Relaxed structures from a DFT study of Ru(dmbd)(CO)3 adsorbed on Al-terminated RuAl(100) precovered with 1.9 CH3CH(CH2)CH3 per nm²

They can include metastable forms and reference structures, such as a clean host or a free molecule. Learned potentials proposed many of the starting structures, and made any amorphous part.

A slab (Al72C21H37O3Ru55), relaxed in rev-vdW-DF2 with the first 72 atoms held:
188
Lattice="12.6974 0 0 0 12.6974 0 0 0 30" pbc="T T F"
Al 0 0 6
Al 4.233 0 6
Al 8.465 0 6
Al 2.116 2.116 6
Al 6.349 2.116 6
Al 10.581 2.116 6
Al 0 4.233 6
Al 4.233 4.233 6
Al 8.465 4.233 6
Al 2.116 6.349 6
Al 6.349 6.349 6
Al 10.581 6.349 6
Al 0 8.465 6
Al 4.233 8.465 6
Al 8.465 8.465 6
Al 2.116 10.581 6
Al 6.349 10.581 6
Al 10.581 10.581 6
Ru 2.116 0 7.496
Ru 6.349 0 7.496
Ru 10.581 0 7.496
Ru 0 2.116 7.496
Ru 4.233 2.116 7.496
Ru 8.465 2.116 7.496
Ru 2.116 4.233 7.496
Ru 6.349 4.233 7.496
Ru 10.581 4.233 7.496
Ru 0 6.349 7.496
Ru 4.233 6.349 7.496
Ru 8.465 6.349 7.496
Ru 2.116 8.465 7.496
Ru 6.349 8.465 7.496
Ru 10.581 8.465 7.496
Ru 0 10.581 7.496
Ru 4.233 10.581 7.496
Ru 8.465 10.581 7.496
Al 0 0 8.993
Al 4.233 0 8.993
Al 8.465 0 8.993
Al 2.116 2.116 8.993
Al 6.349 2.116 8.993
Al 10.581 2.116 8.993
Al 0 4.233 8.993
Al 4.233 4.233 8.993
Al 8.465 4.233 8.993
Al 2.116 6.349 8.993
Al 6.349 6.349 8.993
Al 10.581 6.349 8.993
Al 0 8.465 8.993
Al 4.233 8.465 8.993
Al 8.465 8.465 8.993
Al 2.116 10.581 8.993
Al 6.349 10.581 8.993
Al 10.581 10.581 8.993
Ru 2.116 0 10.489
Ru 6.349 0 10.489
Ru 10.581 0 10.489
Ru 0 2.116 10.489
Ru 4.233 2.116 10.489
Ru 8.465 2.116 10.489
Ru 2.116 4.233 10.489
Ru 6.349 4.233 10.489
Ru 10.581 4.233 10.489
Ru 0 6.349 10.489
Ru 4.233 6.349 10.489
Ru 8.465 6.349 10.489
Ru 2.116 8.465 10.489
Ru 6.349 8.465 10.489
Ru 10.581 8.465 10.489
Ru 0 10.581 10.489
Ru 4.233 10.581 10.489
Ru 8.465 10.581 10.489
Al 4.24 -0.001 11.957
Al 8.46 0.021 11.968
Al 2.118 2.116 11.975
Al 6.35 2.12 11.977
Al 10.576 2.128 11.963
Al 4.242 4.228 11.96
Al 8.462 4.215 11.985
Al 12.692 4.238 11.966
Al 2.11 6.345 11.96
Al 6.351 6.345 11.957
Al 10.581 6.361 11.965
Al 4.223 8.467 11.956
Al 8.473 8.45 11.961
Al 12.695 8.47 11.982
Al 2.103 10.583 11.973
Al 6.34 10.583 11.954
Al 10.59 10.566 11.96
Al 0.018 12.69 11.955
Ru 10.589 12.683 13.439
Ru 2.119 0.022 13.52
Ru 6.381 0.01 13.522
Ru 0.031 2.12 13.53
Ru 4.223 2.114 13.518
Ru 2.114 4.207 13.528
Ru 10.558 4.238 13.514
Ru 8.463 6.319 13.509
Ru 4.231 6.35 13.499
Ru 12.689 6.375 13.522
Ru 2.085 8.467 13.54
Ru 6.343 8.477 13.541
Ru 4.231 10.576 13.515
Ru 8.473 10.585 13.459
Ru 8.446 2.116 13.58
Ru 6.38 4.214 13.553
Ru 10.609 8.495 13.561
Ru 12.669 10.555 13.558
Al 10.591 2.095 14.737
Al 4.248 4.23 14.749
Al 8.485 8.457 14.735
Al 4.247 12.696 14.742
Al 12.683 12.685 14.747
Al 12.675 4.25 14.772
Al 2.108 6.328 14.757
Al 6.354 6.339 14.758
Al 10.572 6.362 14.781
Al 4.203 8.464 14.765
Al 2.103 10.605 14.786
Al 6.38 10.618 14.786
Al 6.315 2.108 14.898
Al 10.548 10.62 14.936
Al 8.516 12.683 14.905
Al 2.138 2.107 15.061
Al 8.481 4.229 15.071
Al 0.001 8.462 15.081
C 9.046 11.822 16.691
H 10.129 5.96 16.809
O 10.016 10.987 16.761
O 6.238 1.91 16.919
H 1.584 10.114 16.886
C 2.277 2.268 17.072
H 0.533 3.561 17.144
C 8.695 4.326 17.091
C 0.029 8.59 17.105
H 3.159 2.921 17.238
H 12.46 1.167 17.284
H 7.874 6.952 17.324
H 5.42 10.696 17.29
C 6.809 0.977 17.434
H 9.194 3.381 17.376
H 2.672 7.913 17.43
H 11.74 8.994 17.402
H 2.554 1.291 17.518
H 0.077 7.568 17.527
H 7.699 4.293 17.571
C 9.489 5.514 17.641
C 1.148 9.451 17.703
C 1.069 2.838 17.822
H 6.86 9.657 17.75
C 6.321 10.597 17.911
C 8.591 6.656 18.11
C 0.072 1.738 18.18
C 2.315 8.606 18.212
Ru 7.751 12.301 18.231
H 11.201 4.367 18.332
H 9.18 7.544 18.392
H 12.534 11.06 18.369
H 3.167 9.227 18.531
H 11.859 2.135 18.653
C 10.504 5.126 18.717
H 2.129 4.478 18.797
H 8.541 9.735 18.798
C 0.648 10.43 18.767
H 0.533 1.021 18.88
H 4.228 11.956 18.889
H 8.003 6.339 18.988
C 8.93 0.818 19.098
C 1.468 3.638 19.067
H 11.091 5.997 19.054
H 1.992 7.994 19.07
H 1.456 11.088 19.128
C 6.173 11.111 19.26
C 8.551 10.62 19.435
H 0.591 4.045 19.595
H 9.987 4.693 19.589
H 0.245 9.874 19.63
O 9.627 1.515 19.706
C 4.843 11.625 19.74
H 2.019 2.991 19.769
H 9.486 10.754 19.986
C 7.347 11.092 20.072
H 4.289 10.819 20.252
H 4.935 12.466 20.44
C 7.365 11.599 21.487
H 6.678 12.438 21.654
H 8.378 11.918 21.769
H 7.075 10.786 22.175

A slab (Al72C21H37O3Ru55), relaxed in rev-vdW-DF2 with the first 72 atoms held:
188
Lattice="12.6974 0 0 0 12.6974 0 0 0 30" pbc="T T F"
Al 0 0 6
Al 4.233 0 6
Al 8.465 0 6
Al 2.116 2.116 6
Al 6.349 2.116 6
Al 10.581 2.116 6
Al 0 4.233 6
Al 4.233 4.233 6
Al 8.465 4.233 6
Al 2.116 6.349 6
Al 6.349 6.349 6
Al 10.581 6.349 6
Al 0 8.465 6
Al 4.233 8.465 6
Al 8.465 8.465 6
Al 2.116 10.581 6
Al 6.349 10.581 6
Al 10.581 10.581 6
Ru 2.116 0 7.496
Ru 6.349 0 7.496
Ru 10.581 0 7.496
Ru 0 2.116 7.496
Ru 4.233 2.116 7.496
Ru 8.465 2.116 7.496
Ru 2.116 4.233 7.496
Ru 6.349 4.233 7.496
Ru 10.581 4.233 7.496
Ru 0 6.349 7.496
Ru 4.233 6.349 7.496
Ru 8.465 6.349 7.496
Ru 2.116 8.465 7.496
Ru 6.349 8.465 7.496
Ru 10.581 8.465 7.496
Ru 0 10.581 7.496
Ru 4.233 10.581 7.496
Ru 8.465 10.581 7.496
Al 0 0 8.993
Al 4.233 0 8.993
Al 8.465 0 8.993
Al 2.116 2.116 8.993
Al 6.349 2.116 8.993
Al 10.581 2.116 8.993
Al 0 4.233 8.993
Al 4.233 4.233 8.993
Al 8.465 4.233 8.993
Al 2.116 6.349 8.993
Al 6.349 6.349 8.993
Al 10.581 6.349 8.993
Al 0 8.465 8.993
Al 4.233 8.465 8.993
Al 8.465 8.465 8.993
Al 2.116 10.581 8.993
Al 6.349 10.581 8.993
Al 10.581 10.581 8.993
Ru 2.116 0 10.489
Ru 6.349 0 10.489
Ru 10.581 0 10.489
Ru 0 2.116 10.489
Ru 4.233 2.116 10.489
Ru 8.465 2.116 10.489
Ru 2.116 4.233 10.489
Ru 6.349 4.233 10.489
Ru 10.581 4.233 10.489
Ru 0 6.349 10.489
Ru 4.233 6.349 10.489
Ru 8.465 6.349 10.489
Ru 2.116 8.465 10.489
Ru 6.349 8.465 10.489
Ru 10.581 8.465 10.489
Ru 0 10.581 10.489
Ru 4.233 10.581 10.489
Ru 8.465 10.581 10.489
Al 8.455 0.011 11.96
Al 2.117 2.109 11.961
Al 6.355 2.125 11.976
Al 10.572 2.132 11.956
Al -0.001 4.238 11.973
Al 4.234 4.232 11.96
Al 8.469 4.22 11.976
Al 6.351 6.342 11.975
Al 2.117 6.356 11.964
Al 10.577 6.356 11.969
Al 4.231 8.466 11.953
Al 8.466 8.454 11.951
Al 12.694 8.462 11.972
Al 2.101 10.583 11.982
Al 6.33 10.581 11.963
Al 10.599 10.569 11.963
Al 0.016 12.696 11.957
Al 4.242 12.694 11.96
Ru 10.582 12.686 13.442
Ru 6.38 0.011 13.543
Ru 0 2.144 13.517
Ru 4.245 2.113 13.509
Ru 2.09 4.231 13.521
Ru 10.61 4.236 13.532
Ru 8.434 6.342 13.52
Ru 12.694 6.325 13.543
Ru 4.265 6.35 13.513
Ru 6.345 8.443 13.525
Ru 2.11 8.496 13.517
Ru 10.581 8.493 13.539
Ru 4.203 10.577 13.521
Ru 8.472 10.587 13.456
Ru 2.12 12.671 13.526
Ru 8.451 2.087 13.558
Ru 6.353 4.245 13.554
Ru 12.694 10.582 13.565
Al 12.68 0.025 14.744
Al 4.212 4.233 14.748
Al 2.139 6.366 14.741
Al 8.458 8.48 14.742
Al 6.351 10.581 14.749
Al 2.127 2.095 14.771
Al 10.576 2.093 14.752
Al 8.488 4.221 14.783
Al 10.556 6.361 14.761
Al 0.001 8.448 14.797
Al 4.226 8.464 14.759
Al 4.245 12.69 14.753
Al 6.333 2.139 14.896
Al 10.571 10.613 14.923
Al 8.509 12.658 14.917
Al 0.014 4.225 15.07
Al 6.358 6.341 15.077
Al 2.097 10.58 15.07
H 1.719 2.569 16.738
C 9.161 11.875 16.691
O 10.087 10.992 16.753
O 6.282 1.985 16.9
H 0.458 8.945 16.88
H 7.934 4.732 17.048
C 0.127 4.036 17.093
C 6.332 6.208 17.101
C 1.945 10.534 17.097
H 8.958 7.042 17.215
H 5.394 5.667 17.339
C 6.94 1.108 17.42
H 11.841 3.663 17.435
H 2.698 7.897 17.365
H 1.49 11.503 17.379
H 2.77 4.686 17.545
H 0.233 5.049 17.526
H 2.958 10.536 17.545
H 5.822 10.731 17.534
C 1.244 3.128 17.616
H 6.212 7.214 17.552
C 1.126 9.382 17.692
C 7.513 5.493 17.77
H 12.668 1.408 18.031
H 7.355 9.857 18.041
C 8.652 6.458 18.102
C 2.402 3.908 18.236
C 2.011 8.229 18.163
C 6.724 10.743 18.158
Ru 8.02 12.563 18.257
H 12.159 10.597 18.407
C 0.749 2.008 18.531
H 3.249 3.25 18.493
H 9.541 5.93 18.483
H 1.415 7.359 18.484
C 9.224 1.242 18.796
H 1.569 1.332 18.825
H 6.325 3.961 18.772
C 0.152 9.828 18.785
H 8.324 7.178 18.871
C 7.105 4.698 19.015
H 2.632 8.553 19.015
O 9.965 2.065 19.141
H 9.032 10.134 19.064
H 4.554 12.015 19.066
H 2.068 4.417 19.155
H 12.247 8.984 19.16
H 0.299 2.431 19.443
H 7.961 4.163 19.456
C 6.569 11.365 19.453
H 0.713 10.255 19.634
C 8.984 11.085 19.599
H 6.697 5.383 19.777
C 5.214 11.82 19.923
H 9.917 11.351 20.102
C 7.764 11.533 20.221
H 5.255 0.029 20.541
H 4.74 11.023 20.523
C 7.775 12.187 21.575
H 7.031 0.291 21.673
H 8.767 12.609 21.789
H 7.565 11.435 22.355

A slab (Al72C21H37O3Ru55), relaxed in rev-vdW-DF2 with the first 72 atoms held:
188
Lattice="12.6974 0 0 0 12.6974 0 0 0 30" pbc="T T F"
Al 0 0 6
Al 4.233 0 6
Al 8.465 0 6
Al 2.116 2.116 6
Al 6.349 2.116 6
Al 10.581 2.116 6
Al 0 4.233 6
Al 4.233 4.233 6
Al 8.465 4.233 6
Al 2.116 6.349 6
Al 6.349 6.349 6
Al 10.581 6.349 6
Al 0 8.465 6
Al 4.233 8.465 6
Al 8.465 8.465 6
Al 2.116 10.581 6
Al 6.349 10.581 6
Al 10.581 10.581 6
Ru 2.116 0 7.496
Ru 6.349 0 7.496
Ru 10.581 0 7.496
Ru 0 2.116 7.496
Ru 4.233 2.116 7.496
Ru 8.465 2.116 7.496
Ru 2.116 4.233 7.496
Ru 6.349 4.233 7.496
Ru 10.581 4.233 7.496
Ru 0 6.349 7.496
Ru 4.233 6.349 7.496
Ru 8.465 6.349 7.496
Ru 2.116 8.465 7.496
Ru 6.349 8.465 7.496
Ru 10.581 8.465 7.496
Ru 0 10.581 7.496
Ru 4.233 10.581 7.496
Ru 8.465 10.581 7.496
Al 0 0 8.993
Al 4.233 0 8.993
Al 8.465 0 8.993
Al 2.116 2.116 8.993
Al 6.349 2.116 8.993
Al 10.581 2.116 8.993
Al 0 4.233 8.993
Al 4.233 4.233 8.993
Al 8.465 4.233 8.993
Al 2.116 6.349 8.993
Al 6.349 6.349 8.993
Al 10.581 6.349 8.993
Al 0 8.465 8.993
Al 4.233 8.465 8.993
Al 8.465 8.465 8.993
Al 2.116 10.581 8.993
Al 6.349 10.581 8.993
Al 10.581 10.581 8.993
Ru 2.116 0 10.489
Ru 6.349 0 10.489
Ru 10.581 0 10.489
Ru 0 2.116 10.489
Ru 4.233 2.116 10.489
Ru 8.465 2.116 10.489
Ru 2.116 4.233 10.489
Ru 6.349 4.233 10.489
Ru 10.581 4.233 10.489
Ru 0 6.349 10.489
Ru 4.233 6.349 10.489
Ru 8.465 6.349 10.489
Ru 2.116 8.465 10.489
Ru 6.349 8.465 10.489
Ru 10.581 8.465 10.489
Ru 0 10.581 10.489
Ru 4.233 10.581 10.489
Ru 8.465 10.581 10.489
Al 8.467 8.451 11.95
Al 0.016 12.693 11.942
Al 4.239 0.001 11.966
Al 8.462 0.013 11.956
Al 2.127 2.115 11.958
Al 6.352 2.12 11.971
Al 10.569 2.139 11.956
Al 0.006 4.242 11.96
Al 4.24 4.232 11.98
Al 8.456 4.221 11.977
Al 6.351 6.342 11.97
Al 2.111 6.356 11.971
Al 10.582 6.356 11.982
Al 4.229 8.46 11.966
Al 12.696 8.467 11.965
Al 2.115 10.577 11.985
Al 6.321 10.584 11.965
Al 10.592 10.563 11.967
Ru 8.46 10.583 13.444
Ru 10.592 12.689 13.443
Ru 6.376 -0.001 13.511
Ru 0.002 2.121 13.495
Ru 4.254 2.143 13.533
Ru 2.147 4.235 13.534
Ru 10.582 4.261 13.539
Ru 4.231 6.317 13.533
Ru 8.489 6.34 13.515
Ru 12.67 6.358 13.53
Ru 2.106 8.494 13.534
Ru 6.344 8.488 13.528
Ru 10.579 8.466 13.545
Ru 12.695 10.587 13.53
Ru 2.116 12.671 13.511
Ru 8.45 2.09 13.556
Ru 6.327 4.205 13.568
Ru 4.211 10.576 13.556
Al 4.242 0.016 14.739
Al 12.676 0.002 14.743
Al 2.13 2.092 14.746
Al 10.576 2.108 14.743
Al 8.465 8.476 14.738
Al 0.021 4.24 14.757
Al 8.456 4.225 14.792
Al 6.371 6.345 14.752
Al 2.099 6.368 14.774
Al 4.219 8.441 14.765
Al 12.684 8.478 14.791
Al 6.346 2.077 14.905
Al 6.367 10.632 14.851
Al 10.57 10.598 14.893
Al 8.52 12.656 14.876
Al 4.237 4.228 15.086
Al 10.573 6.366 15.067
Al 2.091 10.589 15.067
C 8.947 11.677 16.612
O 9.974 10.906 16.688
H 8.962 4.716 16.898
H 0.111 9.322 16.889
O 6.343 1.716 16.959
C 4.052 4.134 17.099
H 2.804 5.912 17.129
C 10.383 6.366 17.088
C 1.809 10.686 17.077
H 4.979 10.64 17.188
H 3.365 3.28 17.271
H 11.246 3.768 17.341
H 5.225 6.612 17.262
H 9.868 7.315 17.335
H 1.469 11.724 17.264
H 6.292 9.384 17.379
C 6.763 0.711 17.471
H 2.198 8.027 17.49
H 5.008 3.835 17.568
H 11.383 6.442 17.556
H 2.776 10.596 17.604
C 9.623 5.183 17.697
C 0.815 9.694 17.695
C 5.917 10.37 17.685
C 3.51 5.373 17.819
Ru 7.56 11.872 18.133
C 10.566 4.073 18.156
C 4.638 6.348 18.161
C 1.524 8.461 18.245
H 8.084 9.182 18.2
H 12.032 11.168 18.335
H 7.938 6.344 18.45
H 10.021 3.179 18.498
H 4.264 7.286 18.602
H 0.811 7.682 18.56
H 1.836 4.387 18.812
C 8.655 5.589 18.81
C 12.601 10.324 18.751
H 5.333 5.883 18.88
H 11.192 4.431 18.991
C 8.246 9.939 18.972
C 8.864 0.155 19.099
C 2.698 5.023 19.07
H 2.138 8.737 19.12
H 11.875 9.592 19.145
C 5.937 10.68 19.113
H 4.097 11.797 19.095
H 8.085 4.725 19.19
H 9.233 9.883 19.438
H 2.321 5.922 19.582
H 0.511 10.697 19.593
O 9.674 0.713 19.71
H 9.211 6.034 19.652
H 3.326 4.462 19.782
C 7.155 10.397 19.792
C 4.713 11.22 19.797
H 4.088 10.388 20.168
H 4.953 11.865 20.652
C 7.348 10.646 21.262
H 8.411 10.794 21.492
H 6.789 11.516 21.63
H 7.007 9.764 21.831

A slab (Al72C21H37O3Ru55), relaxed in rev-vdW-DF2 with the first 72 atoms held:
188
Lattice="12.6974 0 0 0 12.6974 0 0 0 30" pbc="T T F"
Al 0 0 6
Al 4.233 0 6
Al 8.465 0 6
Al 2.116 2.116 6
Al 6.349 2.116 6
Al 10.581 2.116 6
Al 0 4.233 6
Al 4.233 4.233 6
Al 8.465 4.233 6
Al 2.116 6.349 6
Al 6.349 6.349 6
Al 10.581 6.349 6
Al 0 8.465 6
Al 4.233 8.465 6
Al 8.465 8.465 6
Al 2.116 10.581 6
Al 6.349 10.581 6
Al 10.581 10.581 6
Ru 2.116 0 7.496
Ru 6.349 0 7.496
Ru 10.581 0 7.496
Ru 0 2.116 7.496
Ru 4.233 2.116 7.496
Ru 8.465 2.116 7.496
Ru 2.116 4.233 7.496
Ru 6.349 4.233 7.496
Ru 10.581 4.233 7.496
Ru 0 6.349 7.496
Ru 4.233 6.349 7.496
Ru 8.465 6.349 7.496
Ru 2.116 8.465 7.496
Ru 6.349 8.465 7.496
Ru 10.581 8.465 7.496
Ru 0 10.581 7.496
Ru 4.233 10.581 7.496
Ru 8.465 10.581 7.496
Al 0 0 8.993
Al 4.233 0 8.993
Al 8.465 0 8.993
Al 2.116 2.116 8.993
Al 6.349 2.116 8.993
Al 10.581 2.116 8.993
Al 0 4.233 8.993
Al 4.233 4.233 8.993
Al 8.465 4.233 8.993
Al 2.116 6.349 8.993
Al 6.349 6.349 8.993
Al 10.581 6.349 8.993
Al 0 8.465 8.993
Al 4.233 8.465 8.993
Al 8.465 8.465 8.993
Al 2.116 10.581 8.993
Al 6.349 10.581 8.993
Al 10.581 10.581 8.993
Ru 2.116 0 10.489
Ru 6.349 0 10.489
Ru 10.581 0 10.489
Ru 0 2.116 10.489
Ru 4.233 2.116 10.489
Ru 8.465 2.116 10.489
Ru 2.116 4.233 10.489
Ru 6.349 4.233 10.489
Ru 10.581 4.233 10.489
Ru 0 6.349 10.489
Ru 4.233 6.349 10.489
Ru 8.465 6.349 10.489
Ru 2.116 8.465 10.489
Ru 6.349 8.465 10.489
Ru 10.581 8.465 10.489
Ru 0 10.581 10.489
Ru 4.233 10.581 10.489
Ru 8.465 10.581 10.489
Al 4.242 0.004 11.958
Al 8.458 0.012 11.961
Al 2.115 2.113 11.973
Al 6.348 2.122 11.983
Al 10.583 2.125 11.959
Al 0.002 4.238 11.956
Al 4.238 4.231 11.959
Al 8.458 4.221 11.963
Al 2.12 6.348 11.964
Al 6.35 6.347 11.978
Al 10.573 6.365 11.967
Al 4.226 8.461 11.96
Al 8.473 8.452 11.962
Al 12.693 8.468 11.979
Al 2.102 10.588 11.967
Al 6.341 10.576 11.956
Al 10.593 10.569 11.96
Al 0.014 12.69 11.96
Ru 10.586 12.686 13.449
Ru 2.118 0.032 13.526
Ru 6.382 0.007 13.541
Ru 0.027 2.117 13.544
Ru 4.219 2.116 13.523
Ru 2.12 4.203 13.51
Ru 6.348 4.245 13.538
Ru 10.581 4.236 13.499
Ru 4.262 6.347 13.522
Ru 8.432 6.345 13.529
Ru 12.695 6.378 13.527
Ru 6.347 8.441 13.543
Ru 2.081 8.471 13.533
Ru 4.232 10.577 13.499
Ru 8.477 10.584 13.451
Ru 8.455 2.085 13.562
Ru 10.611 8.496 13.564
Ru 12.668 10.552 13.556
Al 0.001 4.256 14.748
Al 2.134 6.329 14.741
Al 4.249 12.696 14.743
Al 10.59 2.097 14.754
Al 4.231 4.23 14.775
Al 8.467 4.22 14.764
Al 10.556 6.362 14.757
Al 4.205 8.462 14.759
Al 8.482 8.477 14.754
Al 2.106 10.608 14.757
Al 6.375 10.578 14.753
Al 12.684 12.68 14.755
Al 6.315 2.139 14.879
Al 10.552 10.611 14.931
Al 8.508 12.659 14.917
Al 2.134 2.125 15.078
Al 6.349 6.33 15.091
Al 12.693 8.445 15.107
C 9.178 11.886 16.691
O 10.104 11.008 16.767
O 6.308 2.018 16.875
H 3.801 3.729 17.024
C 2.337 2.116 17.1
H 8.11 4.392 17.066
H 1.478 4.737 17.139
H 11.262 6.207 17.101
C 6.235 6.447 17.111
C 0.111 8.562 17.123
H 2.919 1.198 17.32
H 5.784 7.443 17.304
H 0.362 9.626 17.315
C 6.979 1.157 17.405
H 5.486 5.715 17.479
H 8.331 6.878 17.458
H 1.005 7.992 17.455
H 5.834 10.801 17.531
H 1.352 1.963 17.584
H 10.694 8.611 17.59
C 3.033 3.322 17.747
C 2.052 4.456 18.04
C 7.512 6.312 17.957
C 11.62 8.177 18.02
H 7.363 9.923 18.039
C 7.952 4.853 18.066
C 11.436 6.662 18.098
C 6.735 10.811 18.156
Ru 8.053 12.612 18.248
H 2.565 5.359 18.409
H 12.341 6.178 18.502
H 7.171 4.246 18.553
H 8.892 4.732 18.626
C 9.323 1.25 18.746
H 10.582 6.385 18.735
H 4.561 2.181 18.813
H 1.323 4.137 18.804
O 10.126 2.03 19.047
C 3.815 2.962 19.015
H 9.026 10.175 19.081
H 4.563 12.079 19.062
H 7.049 7.957 19.321
H 4.34 3.839 19.429
C 7.344 6.898 19.365
C 11.778 8.745 19.435
H 11.874 9.841 19.404
C 6.581 11.435 19.45
C 8.99 11.133 19.603
H 3.123 2.583 19.785
H 6.556 6.354 19.913
H 12.686 8.338 19.91
C 5.227 11.892 19.919
H 8.275 6.827 19.953
H 10.916 8.495 20.077
H 9.924 11.39 20.108
C 7.775 11.601 20.219
H 5.265 0.106 20.529
H 4.76 11.097 20.527
C 7.79 12.265 21.569
H 7.048 0.37 21.662
H 8.783 12.686 21.776
H 7.581 11.519 22.354

A slab (Al72C21H37O3Ru55), relaxed in rev-vdW-DF2 with the first 72 atoms held:
188
Lattice="12.6974 0 0 0 12.6974 0 0 0 30" pbc="T T F"
Al 0 0 6
Al 4.233 0 6
Al 8.465 0 6
Al 2.116 2.116 6
Al 6.349 2.116 6
Al 10.581 2.116 6
Al 0 4.233 6
Al 4.233 4.233 6
Al 8.465 4.233 6
Al 2.116 6.349 6
Al 6.349 6.349 6
Al 10.581 6.349 6
Al 0 8.465 6
Al 4.233 8.465 6
Al 8.465 8.465 6
Al 2.116 10.581 6
Al 6.349 10.581 6
Al 10.581 10.581 6
Ru 2.116 0 7.496
Ru 6.349 0 7.496
Ru 10.581 0 7.496
Ru 0 2.116 7.496
Ru 4.233 2.116 7.496
Ru 8.465 2.116 7.496
Ru 2.116 4.233 7.496
Ru 6.349 4.233 7.496
Ru 10.581 4.233 7.496
Ru 0 6.349 7.496
Ru 4.233 6.349 7.496
Ru 8.465 6.349 7.496
Ru 2.116 8.465 7.496
Ru 6.349 8.465 7.496
Ru 10.581 8.465 7.496
Ru 0 10.581 7.496
Ru 4.233 10.581 7.496
Ru 8.465 10.581 7.496
Al 0 0 8.993
Al 4.233 0 8.993
Al 8.465 0 8.993
Al 2.116 2.116 8.993
Al 6.349 2.116 8.993
Al 10.581 2.116 8.993
Al 0 4.233 8.993
Al 4.233 4.233 8.993
Al 8.465 4.233 8.993
Al 2.116 6.349 8.993
Al 6.349 6.349 8.993
Al 10.581 6.349 8.993
Al 0 8.465 8.993
Al 4.233 8.465 8.993
Al 8.465 8.465 8.993
Al 2.116 10.581 8.993
Al 6.349 10.581 8.993
Al 10.581 10.581 8.993
Ru 2.116 0 10.489
Ru 6.349 0 10.489
Ru 10.581 0 10.489
Ru 0 2.116 10.489
Ru 4.233 2.116 10.489
Ru 8.465 2.116 10.489
Ru 2.116 4.233 10.489
Ru 6.349 4.233 10.489
Ru 10.581 4.233 10.489
Ru 0 6.349 10.489
Ru 4.233 6.349 10.489
Ru 8.465 6.349 10.489
Ru 2.116 8.465 10.489
Ru 6.349 8.465 10.489
Ru 10.581 8.465 10.489
Ru 0 10.581 10.489
Ru 4.233 10.581 10.489
Ru 8.465 10.581 10.489
Al 2.11 10.579 11.949
Al 4.239 0.003 11.951
Al 8.462 0.002 11.954
Al 12.694 0.007 11.956
Al 2.12 2.12 11.958
Al 6.348 2.125 11.983
Al 10.577 2.117 11.961
Al 0.001 4.231 11.971
Al 4.231 4.232 11.966
Al 8.467 4.231 11.965
Al 2.12 6.346 11.959
Al 6.348 6.339 11.981
Al 10.579 6.35 11.961
Al 4.236 8.462 11.951
Al 8.463 8.466 11.956
Al 12.695 8.457 11.959
Al 6.351 10.582 11.963
Al 10.585 10.581 11.954
Ru 6.346 0.023 13.535
Ru 0.003 2.145 13.543
Ru 4.261 2.115 13.527
Ru 8.432 2.116 13.528
Ru 2.085 4.232 13.525
Ru 10.616 4.232 13.525
Ru 0 6.317 13.54
Ru 4.264 6.349 13.524
Ru 8.438 6.351 13.515
Ru 6.348 8.443 13.533
Ru 2.118 8.467 13.512
Ru 10.58 8.475 13.526
Ru 4.229 10.582 13.514
Ru 8.472 10.581 13.523
Ru 12.692 10.58 13.546
Ru 2.119 12.695 13.499
Ru 10.582 12.691 13.519
Ru 6.349 4.233 13.552
Al 0.005 0.026 14.751
Al 4.232 0.003 14.766
Al 8.463 0.004 14.761
Al 2.14 2.115 14.758
Al 10.556 2.113 14.754
Al 4.211 4.233 14.758
Al 8.488 4.236 14.755
Al 2.142 6.344 14.753
Al 10.555 6.35 14.757
Al 12.696 8.436 14.755
Al 4.238 8.461 14.762
Al 8.462 8.463 14.777
Al 2.112 10.587 14.77
Al 6.354 10.581 14.754
Al 10.574 10.586 14.814
Al 6.345 2.129 15.083
Al 0 4.219 15.095
Al 6.362 6.336 15.061
H 8.015 8.021 16.769
H 8.078 0.136 17.125
C 6.224 2.205 17.109
C 0.068 4.367 17.119
C 6.483 6.486 17.095
H 11.291 2.032 17.218
O 10.643 10.689 17.184
H 5.746 3.185 17.316
H 0.394 5.412 17.289
H 8.32 2.63 17.436
H 10.617 4.476 17.383
H 5.488 1.449 17.457
H 0.894 3.737 17.509
H 6.742 5.482 17.478
H 5.464 6.699 17.47
H 1.371 8.448 17.477
C 7.471 7.524 17.639
H 6.025 9.149 17.718
H 2.953 9.784 17.797
C 11.498 4.097 17.947
H 9.108 6.115 17.906
O 1.732 0.774 17.954
C 7.499 2.088 17.957
H 12.464 7.901 18.039
C 11.474 10.951 17.966
C 7.935 0.63 18.109
C 11.294 2.599 18.17
C 0.792 8.138 18.359
C 6.79 8.684 18.363
C 1.053 12.656 18.409
C 8.592 6.908 18.471
H 7.156 0.047 18.631
H 8.878 0.527 18.667
H 10.353 2.386 18.698
H 1.236 7.198 18.732
H 7.513 9.465 18.654
H 12.125 2.197 18.771
H 9.341 7.663 18.766
C 3.144 10.013 18.856
H 3.676 10.973 18.911
H 11.588 5.901 19.181
H 3.825 9.236 19.245
C 7.341 2.725 19.344
H 7.077 3.79 19.257
C 11.513 4.81 19.305
H 6.288 8.318 19.274
Ru 0.066 11.267 19.312
H 8.186 6.45 19.389
C 0.787 9.164 19.453
C 1.893 10.043 19.69
H 6.532 2.226 19.903
H 8.264 2.648 19.944
H 12.381 4.479 19.9
H 10.6 4.598 19.887
H 11.437 8.784 20.035
C 12.336 9.343 20.308
C 11.691 12.367 20.474
C 1.728 10.998 20.756
H 2.496 11.77 20.843
O 11.052 0.293 21.202
H 12.465 9.469 21.384
H 1.301 10.689 21.712
